HSE predicts that a Ga vacancy near the interface of amorphous Al2O3 on β-Ga2O3(-201) (2.3 Å into the β-Ga2O3 from interface 1) (remark: one site in one model; includes a wider rearrangement of the stack; this method missed its lab check) has a defect transition energy (+2/+1) measured upward from the top of the β-Ga2O3 valence band of 1.24 eV, a defect transition energy (+2/-1) measured upward from the top of the β-Ga2O3 valence band of 1.42 eV and a defect transition energy (+1/-1) measured upward from the top of the β-Ga2O3 valence band of 1.52 eV.

rev-vdW-DF2 on r2SCAN+rVV10 geometries predicts that the reaction W-O + HF → W-F + H-O of one molecule with one W-O bond in amorphous-phase WO3 (at one 1.93 Å bond picked as typical, with the attacked W bonded to 6 O, and the leaving O to 2 W at an angle of 109° to the bond) (remark: the same calculation in r2SCAN+rVV10 missed its lab check on reaction energies; a learned potential made the glass; its cells are open ones, with large voids; the search is unsure in glasses with a metal; the attacked bond doesn't fully break) has an energy of reaction from the separated gas molecule and glass, negative when energetically favored of -0.21 eV.